Calculated properties

Zr3Ti2Pt3 [P63/mcm, No. 193]
functional: r2SCAN
avg. Bader charge (Zr): 1.45 e
avg. Bader charge (Ti): 1.31 e
avg. Bader charge (Pt): -2.32 e

CaRhO3 [P21/m, No. 11]
functional: r2SCAN
avg. Bader charge (Ca): 1.59 e
avg. Bader charge (Rh): 1.57 e
avg. Bader charge (O): -1.05 e

Sc11Ni4In9 [Cmmm, No. 65]
functional: r2SCAN
avg. Bader charge (Sc): 1.42 e
avg. Bader charge (Ni): -1.47 e
avg. Bader charge (In): -1.08 e

Ca3Mn2W2O12 [P1, No. 1]
functional: r2SCAN+U
avg. Bader charge (Ca): 1.61 e
avg. Bader charge (Mn): 1.88 e
avg. Bader charge (W): 3.19 e
avg. Bader charge (O): -1.25 e

Mo2IrB2 [Immm]
functional: r2SCAN
avg. Bader charge (Mo): 0.94 e
avg. Bader charge (Ir): -0.95 e
avg. Bader charge (B): -0.47 e

TlCaHfF7 [Cmcm, No. 63]
functional: r2SCAN
avg. Bader charge (Tl): 0.92 e
avg. Bader charge (Ca): 1.70 e
avg. Bader charge (Hf): 2.92 e
avg. Bader charge (F): -0.79 e

BaSr2Zn4 [Immm, No. 71]
functional: r2SCAN
avg. Bader charge (Ba): 1.15 e
avg. Bader charge (Sr): 1.23 e
avg. Bader charge (Zn): -0.90 e

Zr2NiRh [Amm2, No. 38]
functional: r2SCAN
avg. Bader charge (Zr): 1.52 e
avg. Bader charge (Ni): -1.31 e
avg. Bader charge (Rh): -1.74 e

BiMgO3 [Pnma, No. 62]
functional: r2SCAN
avg. Bader charge (Bi): 2.17 e
avg. Bader charge (Mg): 1.76 e
avg. Bader charge (O): -1.31 e

La6CO2N2 [C2/m, No. 12]
functional: r2SCAN
avg. Bader charge (La): 1.46 e
avg. Bader charge (C): -2.02 e
avg. Bader charge (O): -1.47 e
avg. Bader charge (N): -1.83 e

Y2NbFeSi2 [P-4m2, No. 115]
functional: r2SCAN
avg. Bader charge (Y): 1.48 e
avg. Bader charge (Nb): 0.72 e
avg. Bader charge (Fe): -0.14 e
avg. Bader charge (Si): -1.76 e

MnAl5 [Pmma, No. 51]
functional: r2SCAN
avg. Bader charge (Mn): -1.65 e
avg. Bader charge (Al): 0.33 e

SrAg2P4O12 [P4/nbm]
functional: r2SCAN
avg. Bader charge (Ag): 0.76 e
avg. Bader charge (Sr): 1.73 e
avg. Bader charge (P): 3.86 e
avg. Bader charge (O): -1.56 e

Y3RhZn2 [Cmmm]
functional: r2SCAN
avg. Bader charge (Y): 1.53 e
avg. Bader charge (Rh): -2.03 e
avg. Bader charge (Zn): -1.28 e

Fe4PdPt5 [P4/mmm, No. 123]
functional: r2SCAN
avg. Bader charge (Fe): 0.80 e
avg. Bader charge (Pd): 0.07 e
avg. Bader charge (Pt): -0.65 e

LaRhIrAl5 [Imm2]
functional: r2SCAN
avg. Bader charge (La): 1.53 e
avg. Bader charge (Rh): -4.04 e
avg. Bader charge (Ir): -4.58 e
avg. Bader charge (Al): 1.42 e